Simulation summary

formula & space group & system & functional & remark & result \\
\hline
GaAl4N5 & R3m & oxygen atom occupying a nitrogen lattice site (site 1 of 5), 5% O & PBEsol & - & calculated highest occupied to lowest unoccupied eigenvalue gap 0.000 eV \\
CoCuAl2 & Cmmm & - & PBE & doubtful: it includes the strain energy of another functional's geometry & formation enthalpy -0.2 eV atom⁻¹ \\
SnGe2SiO8 & Pmmn & - & LDA & doubtful: it includes the strain energy of another functional's geometry & formation enthalpy -2.3 eV atom⁻¹ \\
HfSnS4 & - & slab model of the (110) surface, about 8 Å thick ({100} on the underlying cubic axes), with Te for the outermost S & LDA & - & conduction band minimum below the vacuum level 5.5 eV \\